Computed values

Q: What does BEEF-vdW against the same structure relaxed again give for NaZr<sub>2</sub>N<sub>3</sub> [P6<sub>3</sub>/mmc] (compare: structure)?
A: The energy above the lower-energy structure in the trial report (BEEF-vdW) is 8 meV/atom.

Q: What does r2SCAN+D4 give for WOS [R3m]?
A: The enthalpy of formation is -1.40 eV/atom.

Task: estimate the HSEsol result for ordered BaAgSb<sub>0.9375</sub>P<sub>0.0625</sub> [Amm2] (no spin).
Answer: density 6.59 g/cm^3

Task: estimate the r2SCAN result for the (001) surface of HfAu [P4/nmm].
Answer: surface formation energy 1.49 J/m²

Task: estimate the r2SCAN result for a Sc<sub>2</sub>Hf<sub>3</sub>B<sub>2</sub>C<sub>4</sub>(10-10) slab [P6<sub>3</sub>/mmc].
Answer: surface formation energy 2.70 J/m²

Q: What does r2SCAN+D4 give for AgSbS<sub>2</sub> (silver antimony sulfide) [Pnma]?
A: The bulk modulus K is 41 GPa.

Q: What does r2SCAN+rVV10 give for ordered SrMg<sub>0.5</sub>Hg<sub>0.5</sub>PF [P-4m2]?
A: The bulk modulus K is 61 GPa.

Task: estimate the r2SCAN result for a Sc<sub>6</sub>As<sub>5</sub>Se(01-18) slab [R3m] (remark: on the ScAs side of (01−18), N next to Sc, H to As and Sc).
Answer: r2SCAN activation energy for dissociation of adsorbed NH<sub>3</sub> 0.80 eV and r2SCAN TS energy for NH<sub>3</sub> dissociation relative to the gas-phase molecule and clean surface -0.44 eV

Task: estimate the r2SCAN result for the (100) surface of Sc2Os [Pnma] (remark: perhaps lowered by a distortion).
Answer: surface formation energy 1.33 J/m²

Task: estimate the HSE06+D3 result for Cs<sub>2</sub>MgGeTe<sub>2</sub>Se<sub>2</sub> [C2].
Answer: net magnetization 0.00 μB/atom

Task: estimate the r2SCAN+rVV10 result for Zr4Ti2TaMoSe16 [C2/m] (remark: the magnetic order is undecided).
Answer: max. atomic moment 1.80 μB, J<sub>s</sub> 0.06 T and energetic preference for ferromagnetism over the lowest-lying alternative ordering -11 meV per magnetic atom

Q: What does r2SCAN give for Dy2Pt2O7 [Imma]?
A: The average volume per atom is 11.9 Å³ per atom.

Task: estimate the an optimally tuned hybrid (PBE-based, with a spin-orbit correction) result for BaTiTeO6 [P312].
Answer: min. direct gap minus E<sub>g</sub> (optimally tuned hybrid DFT) 0.00 eV

Task: estimate the r2SCAN result for a Sc<sub>3</sub>Mo<sub>8</sub>N<sub>16</sub>(0001) slab [P6<sub>3</sub>/mmc].
Answer: work function 7.17 eV

Task: estimate the band alignment (HSE06, as a correction to r2SCAN) result for a Gd<sub>2</sub>TiO<sub>5</sub>(100) slab [P2<sub>1</sub>/c] (remark: about 0.8 eV less on a face of like energy).
Answer: barrier height for electron injection from GaAs (HSE06) 2.34 eV

Q: What does r2SCAN give for a Gd<sub>3</sub>ZrO<sub>5</sub>N(110) slab [Cmc2<sub>1</sub>]?
A: The ionization potential is 4.51 eV.